Formula  Symmetry  System  Theory  Remark  Result
zinc-blende GaSb  F-43m  interstitial P  r2SCAN+rVV10  the spin is unsure; a lower state may be missing  number of singly occupied orbitals in the +1 charge state 0.0; number of singly occupied orbitals in the 0 charge state 1; number of singly occupied orbitals in the -1 charge state 0.0; local magnetic moment on the P atom in charge state 0, within its PAW sphere 0.17 Bohr magnetons
4H-silicon carbide  P6_3mc  aluminum-for-carbon substitution (Al_C), Wyckoff 2b site, 4-fold coordinated by Si, mean neighbour distance 1.88 Å  DFT (r2SCAN)  the spin is unsure  number of singly occupied orbitals in the +4 charge state 1
sphalerite zinc telluride  -  carbon interstitial (C_i)  r2SCAN+rVV10  the spin is unsure; a lower state may be missing  number of singly occupied orbitals in the +1 charge state 1; number of singly occupied orbitals in the -1 charge state 1; number of singly occupied orbitals in the -2 charge state 0.0; local magnetic moment on the C atom in charge state +1, within its PAW sphere 0.42 Bohr magnetons; local magnetic moment on the C atom in charge state -1, within its PAW sphere 0.40 Bohr magnetons
baddeleyite-type hafnium oxide  -  magnesium interstitial (Mg_i)  DFT (r2SCAN)  a lower state may be missing  number of singly occupied orbitals in the +2 charge state 0.0; number of singly occupied orbitals in the +1 charge state 1
diamond cubic silicon  -  substitutional tellurium dopant (Te_Si)  DFT (r2SCAN)  -  number of singly occupied orbitals in the +2 charge state 0.0; number of singly occupied orbitals in the +1 charge state 1; number of singly occupied orbitals in the 0 charge state 0.0; local magnetic moment on the Te atom in charge state +1, within its PAW sphere 0.04 Bohr magnetons
tetragonal perovskite lead titanate  -  cobalt-for-lead substitution (Co_Pb)  DFT (r2SCAN)  -  number of singly occupied orbitals in the +1 charge state 2; local magnetic moment on the Co atom in charge state +1, within its PAW sphere 1.77 Bohr magnetons
zinc-blende indium arsenide  F-43m  manganese-for-indium substitution (Mn_In)  r2SCAN+rVV10  -  number of singly occupied orbitals in the 0 charge state 4; number of singly occupied orbitals in the -1 charge state 5; local magnetic moment on the Mn atom in charge state 0, within its PAW sphere 4.10 Bohr magnetons; local magnetic moment on the Mn atom in charge state -1, within its PAW sphere 4.24 Bohr magnetons
ZrO2  P42/nmc  interstitial Pd  DFT (r2SCAN)  the spin is unsure; a lower state may be missing  number of singly occupied orbitals in the +4 charge state 0.0; number of singly occupied orbitals in the +1 charge state 1; number of singly occupied orbitals in the 0 charge state 0.0; local magnetic moment on the Pd atom in charge state +1, within its PAW sphere 0.65 Bohr magnetons
ferroelectric lithium niobate  -  tungsten-for-lithium substitution (W_Li)  DFT (r2SCAN)  the spin is unsure  number of singly occupied orbitals in the +5 charge state 0.0; number of singly occupied orbitals in the +4 charge state 1; number of singly occupied orbitals in the -1 charge state 0.0; local magnetic moment on the W atom in charge state +4, within its PAW sphere 0.72 Bohr magnetons
rutile TiO2  P42/mnm  Ru on Ti's site  DFT (r2SCAN)  the spin is unsure  number of singly occupied orbitals in the -2 charge state 0.0; local magnetic moment on the Ru atom in charge state +3, within its PAW sphere 0.77 Bohr magnetons; local magnetic moment on the Ru atom in charge state +2, within its PAW sphere 1.39 Bohr magnetons; local magnetic moment on the Ru atom in charge state +1, within its PAW sphere 2.03 Bohr magnetons; local magnetic moment on the Ru atom in charge state 0, within its PAW sphere 1.48 Bohr magnetons; local magnetic moment on the Ru atom in charge state -1, within its PAW sphere 0.83 Bohr magnetons
BN (boron nitride)  F-43m  beryllium-for-boron substitution (Be_B)  DFT (r2SCAN)  -  number of singly occupied orbitals in the 0 charge state 1; number of singly occupied orbitals in the -1 charge state 0.0
beta-gallium oxide  -  potassium-for-gallium substitution (K_Ga), 4i Wyckoff site, 6 O neighbours, mean distance 2.00 Å  DFT (r2SCAN)  a lower state may be missing  number of singly occupied orbitals in the -1 charge state 1; number of singly occupied orbitals in the -2 charge state 0.0
B-Ta2O5  C2/c  interstitial Ti  DFT (r2SCAN)  the spin is unsure; a lower state may be missing  number of singly occupied orbitals in the +4 charge state 0.0; number of singly occupied orbitals in the +3 charge state 1; local magnetic moment on the Ti atom in charge state +3, within its PAW sphere 0.63 Bohr magnetons
alpha-alumina  -  copper interstitial (Cu_i)  DFT (r2SCAN)  the spin is unsure; a lower state may be missing  number of singly occupied orbitals in the +3 charge state 2; number of singly occupied orbitals in the +2 charge state 1; number of singly occupied orbitals in the +1 charge state 0.0; number of singly occupied orbitals in the 0 charge state 1; number of singly occupied orbitals in the -1 charge state 0.0
cubic boron phosphide  -  hydrogen-for-phosphorus substitution (H_P)  DFT (r2SCAN)  -  number of singly occupied orbitals in the +2 charge state 0.0; number of singly occupied orbitals in the +1 charge state 1; number of singly occupied orbitals in the 0 charge state 0.0; number of singly occupied orbitals in the -1 charge state 1; local magnetic moment on the H atom in charge state +1, within its PAW sphere 0.02 Bohr magnetons; local magnetic moment on the H atom in charge state -1, within its PAW sphere 0.00 Bohr magnetons
2H-WS2  P63/mmc  Al on W's site  r2SCAN+rVV10  the spin is unsure  number of singly occupied orbitals in the -2 charge state 1; number of singly occupied orbitals in the -3 charge state 0.0; local magnetic moment on the Al atom in charge state -2, within its PAW sphere 0.00 Bohr magnetons
wurtzite ZnO  P63mc  interstitial Mn  DFT (r2SCAN)  a lower state may be missing  number of singly occupied orbitals in the +4 charge state 3; number of singly occupied orbitals in the +3 charge state 4; number of singly occupied orbitals in the +2 charge state 5; local magnetic moment on the Mn atom in charge state +4, within its PAW sphere 2.82 Bohr magnetons; local magnetic moment on the Mn atom in charge state +3, within its PAW sphere 3.65 Bohr magnetons; local magnetic moment on the Mn atom in charge state +2, within its PAW sphere 4.39 Bohr magnetons
ordered PbZr0.5Ti0.5O3  R3m  ruthenium-for-titanium substitution (Ru_Ti)  DFT (r2SCAN)  the spin is unsure  number of singly occupied orbitals in the +4 charge state 0.0; number of singly occupied orbitals in the +3 charge state 1; number of singly occupied orbitals in the +2 charge state 2; number of singly occupied orbitals in the +1 charge state 3; number of singly occupied orbitals in the 0 charge state 2; number of singly occupied orbitals in the -1 charge state 1
ZrSiO4  I41/amd  La on Si's site  DFT (r2SCAN)  the spin is unsure  number of singly occupied orbitals in the +3 charge state 2; number of singly occupied orbitals in the +1 charge state 0.0; number of singly occupied orbitals in the 0 charge state 1; number of singly occupied orbitals in the -1 charge state 0.0; local magnetic moment on the La atom in charge state +3, within its PAW sphere 0.12 Bohr magnetons
cubic yttrium oxide  -  hydrogen-for-oxygen substitution (H_O)  DFT (r2SCAN)  -  number of singly occupied orbitals in the +1 charge state 0.0; number of singly occupied orbitals in the 0 charge state 1; number of singly occupied orbitals in the -1 charge state 0.0
ordered Sc0.125Al0.875N  Cm  beryllium-for-aluminum substitution (Be_Al), ordered alloy, Wyckoff position 2a, coordinated by 4 N at an average distance of 1.91 Å  DFT (r2SCAN)  -  number of singly occupied orbitals in the +1 charge state 0.0; number of singly occupied orbitals in the 0 charge state 1; number of singly occupied orbitals in the -1 charge state 0.0
HfZrO4  P-1  W on Hf's site, an ordered alloy  DFT (r2SCAN)  the spin is unsure  number of singly occupied orbitals in the +2 charge state 0.0; number of singly occupied orbitals in the +1 charge state 1; number of singly occupied orbitals in the 0 charge state 2; number of singly occupied orbitals in the -1 charge state 1; number of singly occupied orbitals in the -2 charge state 0.0; local magnetic moment on the W atom in charge state +1, within its PAW sphere 0.83 Bohr magnetons
3C-gallium phosphide  -  hafnium-for-gallium substitution (Hf_Ga)  DFT (r2SCAN)  the spin is unsure  number of singly occupied orbitals in the +1 charge state 0.0; number of singly occupied orbitals in the 0 charge state 1; number of singly occupied orbitals in the -1 charge state 2; local magnetic moment on the Hf atom in charge state -1, within its PAW sphere 0.74 Bohr magnetons
Si2ON2  Cmc21  Pb on Si's site  DFT (r2SCAN)  -  number of singly occupied orbitals in the +1 charge state 1; number of singly occupied orbitals in the 0 charge state 0.0; number of singly occupied orbitals in the -2 charge state 0.0; number of singly occupied orbitals in the -4 charge state 0.0
HfSiO4 (hafnium silicate)  I4_1/amd  bismuth-for-hafnium substitution (Bi_Hf)  DFT (r2SCAN)  -  number of singly occupied orbitals in the +1 charge state 0.0; number of singly occupied orbitals in the 0 charge state 1; number of singly occupied orbitals in the -1 charge state 0.0
zinc-blende GaAs  F-43m  interstitial Zn  DFT (r2SCAN)  the spin is unsure; a lower state may be missing  number of singly occupied orbitals in the +2 charge state 0.0; number of singly occupied orbitals in the +1 charge state 1; number of singly occupied orbitals in the 0 charge state 0.0; local magnetic moment on the Zn atom in charge state +1, within its PAW sphere 0.18 Bohr magnetons
ZnInGaO4 (indium gallium zinc oxide)  R3m  manganese-for-gallium substitution (Mn_Ga)  DFT (r2SCAN)  -  number of singly occupied orbitals in the +2 charge state 2; number of singly occupied orbitals in the +1 charge state 3; number of singly occupied orbitals in the 0 charge state 4; local magnetic moment on the Mn atom in charge state +2, within its PAW sphere 2.12 Bohr magnetons; local magnetic moment on the Mn atom in charge state +1, within its PAW sphere 2.82 Bohr magnetons; local magnetic moment on the Mn atom in charge state 0, within its PAW sphere 3.66 Bohr magnetons
3R-molybdenum disulfide  R3m  yttrium-for-molybdenum substitution (Y_Mo)  r2SCAN+rVV10  -  number of singly occupied orbitals in the -1 charge state 0.0; number of singly occupied orbitals in the -2 charge state 1; number of singly occupied orbitals in the -3 charge state 0.0; local magnetic moment on the Y atom in charge state -2, within its PAW sphere 0.06 Bohr magnetons
zinc-blende AlP  F-43m  interstitial Ti  DFT (r2SCAN)  the spin is unsure; a lower state may be missing  number of singly occupied orbitals in the +4 charge state 0.0; number of singly occupied orbitals in the +3 charge state 1; number of singly occupied orbitals in the +2 charge state 2; number of singly occupied orbitals in the +1 charge state 3; local magnetic moment on the Ti atom in charge state +3, within its PAW sphere 0.65 Bohr magnetons; local magnetic moment on the Ti atom in charge state +2, within its PAW sphere 1.39 Bohr magnetons
wurtzite cadmium selenide  P6_3mc  tin-for-selenium substitution (Sn_Se)  r2SCAN+rVV10  the spin is unsure  number of singly occupied orbitals in the +4 charge state 0.0; number of singly occupied orbitals in the +2 charge state 0.0; number of singly occupied orbitals in the +1 charge state 3; number of singly occupied orbitals in the 0 charge state 2; number of singly occupied orbitals in the -1 charge state 1; local magnetic moment on the Sn atom in charge state +1, within its PAW sphere 0.79 Bohr magnetons
w-aluminum nitride  -  molybdenum interstitial (Mo_i)  DFT (r2SCAN)  the spin is unsure; a lower state may be missing  number of singly occupied orbitals in the +3 charge state 3; number of singly occupied orbitals in the +2 charge state 2; number of singly occupied orbitals in the +1 charge state 1; number of singly occupied orbitals in the 0 charge state 0.0; local magnetic moment on the Mo atom in charge state +3, within its PAW sphere 2.15 Bohr magnetons; local magnetic moment on the Mo atom in charge state +2, within its PAW sphere 1.45 Bohr magnetons
zinc-blende aluminum arsenide  F-43m  hafnium-for-aluminum substitution (Hf_Al)  DFT (r2SCAN)  -  number of singly occupied orbitals in the +1 charge state 0.0; number of singly occupied orbitals in the 0 charge state 1